Simulation summary

Task: estimate the r²SCAN result for V_O defect in the interface region of a-La2O3 on a-SiO2 (distance to interface 1 = 1.8 Å, in a-La2O3, La coordination number 4) (remark: one site in one model; the glass itself may hold the carrier; a lower electronic state wasn't relaxed; the defect moves or rebonds away from this site; not converged with the cell's size; a lower structure may be missing; the same calculation in HSE06 missed its lab check).
Answer: (+2/0) charge transition level above the a-La2O3 VBM 3.63 eV

Task: estimate the TASK result for complex of one oxygen vacancy and 2 hydrogen atoms near the a-La2O3/a-HfO2 interface (0.5 angstroms inside the HfO2 (amorphous) from interface 1) (remark: one site in one model; a metastable level in HSE06; the same calculation in HSE06 missed its lab check).
Answer: (0/-1) charge transition level above the a-La2O3 VBM 3.74 eV